titanium-doped Hf0.25Zr0.75O2 in the polar Pca2_1 phase, Ti on 3.12% of cation sites, σ = 0, Zr24Hf7TiO64 SQS (one configuration), monodomain, direction 1 = longest axis, direction 3 = +P defined from the fluorite structure
functional: r²SCAN
remark: not checked against measurements
stiffness coefficient C44: 86 GPa
stiffness coefficient C55: 78 GPa
stiffness coefficient C66: 121 GPa

Pca2₁ HfO2 with 12.5% La on cation sites and compensating vacancies on 3.12% of O sites, dopants filling adjacent cation planes perpendicular to the b axis in turn, unstressed Hf28La4O62 supercell, single-domain, long axis labelled 1, positive 3 along the polarization relative to the fluorite parent phase
functional: r²SCAN
remark: not checked against measurements
stiffness coefficient C44: 84 GPa
stiffness coefficient C55: 68 GPa
stiffness coefficient C66: 95 GPa